Calculated properties

formula; system; functional; remark; result
amorphous Si3N4 with 4.3 NH2 and 4.3 NH per nm²; "reaction N-H* + Mo(MeCp)(CO)2(NO) → N-Mo(CO)2(NO)* + MeCpH (Mo(MeCp)(CO)2(NO) = dicarbonyl(methylcyclopentadienyl)(nitrosyl)molybdenum) at a full inhibitor layer of acetylacetone (enol) (bound by Hacac + NH2* → C5H7O2* + NH3; 3.4 per nm²), less one molecule per cell,, 1.16 nm² cell"; r2SCAN+rVV10; "an unconfirmed saddle; one patch of a glass that a learned potential made; the slab has a lower form"; "Bader charge of the reacting N atom at the transition state -1.63 e; Bader charge of the reacting H atom at the transition state 0.34 e; Bader charge of the reacting Mo atom at the transition state 1.73 e; Bader charge of the reacting C atom at the transition state -0.18 e"
bare Ru(0001); "reaction SiMe3(NHSiMe3) → hmds* + H* (by N-H scission; SiMe3(NHSiMe3) = hexamethyldisilazane), 1.01 nm² cell"; r2SCAN+rVV10; -; "Bader charge of the reacting N atom at the transition state -2.01 e; Bader charge of the reacting H atom at the transition state 0.07 e"
clean GaN(000-1) 2x2, Ga adatom model; "reaction Al(CH3)3(g) → Al(CH3)2* + CH3* (dissociative adsorption; Al(CH3)2 goes to the N rest atom and CH3 to the Ga adatom) at an adatom and the nearest rest atom (bare Ga and bare N), surface supercell of 1.05 nm²"; r2SCAN+rVV10; -; "Bader charge of the reacting N atom at the transition state -1.85 e; Bader charge of the reacting Ga atom at the transition state 1.50 e; Bader charge of the reacting Al atom at the transition state 2.42 e; Bader charge of the reacting C atom at the transition state -0.73 e"
clean (110) facet of W; "reaction [C7H7N]H* + HfCl4 → [C7H7N]HfCl3* + HCl at a full inhibitor layer of p-toluidine (bound by toluidine → C7H8N* + ½ H2; 2.0 per nm²), supercell area of 1.48 nm²"; r2SCAN+rVV10; -; "Bader charge of the reacting N atom at the transition state -1.29 e; Bader charge of the reacting H atom at the transition state 0.37 e; Bader charge of the reacting Hf atom at the transition state 2.40 e; Bader charge of the reacting Cl atom at the transition state -0.49 e"
amorphous Al2O3 with 7.2 OH per 100 Å² of surface; "reaction [C6H6N]* + Mo(MeCp)(CO)2(NO) → [C6H6N]Mo(MeCp)(CO)(NO)* + CO (Mo(MeCp)(CO)2(NO) = dicarbonyl(methylcyclopentadienyl)(nitrosyl)molybdenum) at a full inhibitor layer of aniline (bound by aniline + OH* → C6H6N* + H2O; 4.5 per nm²), less one molecule per cell,, supercell area of 1.11 nm²"; r2SCAN+rVV10; "an unconfirmed saddle; one patch of a glass that a learned potential made; the slab has a lower form"; "Bader charge of the reacting N atom at the transition state -1.46 e; Bader charge of the reacting Mo atom at the transition state 1.61 e; Bader charge of the reacting C atom at the transition state 1.01 e"